Simulation summary

Formula & Space group & Case & Functional & Remark & Result \\
\hline
Hg$_2$BeSeTe$_2$ & No. 119 & - & rSCAN & doubtful: the gap is so narrow that the bands may be inverted & effective mass of electrons 0.04 m0 \\
CdTe & No. 225 & on the lattice of MnTe & PBEsol & - & DOS within ~0.2 eV of E$_F$ 0.379 states/eV per atom; average electron speed at the Fermi level 7.261 10⁵ m/s \\